DFT results

Crystal  Space group  Theory  Result
Rb2NpI2Br4  I4/mmm  r2SCAN+U  Vzz at the Rb nucleus 0.72 ×10²¹ V/m²; asymmetry parameter of the electric field gradient at Rb 0.00; absolute value of eQV_zz/h at the rubidium nucleus 2.33 MHz; position of the highest-frequency peak in the rubidium NQR spectrum 1.17 MHz; Vzz at the I nucleus 12.2 ×10²¹ V/m²; asymmetry parameter of the electric field gradient at I 0.00
bismuth scandate (BiScO3)  No. 14  r²SCAN  mean net atomic charge of Bi from Bader analysis 1.88 e; mean net atomic charge of Sc from Bader analysis 2.10 e; mean net atomic charge of O from Bader analysis -1.32 e
Sr2Ni3CuP4  P-4m2  r²SCAN  stiffness coefficient c11 179 GPa; stiffness coefficient c12 70.9 GPa; stiffness coefficient c13 72.8 GPa; stiffness coefficient c33 170 GPa; stiffness coefficient c44 83.5 GPa; stiffness coefficient c66 47.7 GPa
SrIrSb2  No. 63  r2SCAN+rVV10  Vzz at the Sr nucleus 1.44 ×10²¹ V/m²; asymmetry parameter of the electric field gradient at Sr 0.15; absolute value of eQV_zz/h at the strontium nucleus 10.6 MHz; position of the highest-frequency peak in the strontium NQR spectrum 1.77 MHz